Calculated properties

| Compound | System | Functional | Remark | Ti 2p3/2 relative binding energy (substrate line set to zero) [eV] |
|---|---|---|---|---|
| pristine rutile TiO2(110) | surface Ti atom (bonded to 5 O, and to N of the adsorbate; 1.2 Å below the adsorbate-free surface's top heavy atom; one of 2 alike) beside the adsorbed product of the step N2H4 → NHNH2* + H* (N2H4 dissociates at a bond to H), adsorption density 0.87 nm⁻² | HSE06 ΔSCF on r2SCAN+rVV10 geometries | the product may have lower forms; less sure for a transition metal in a compound | -0.21 |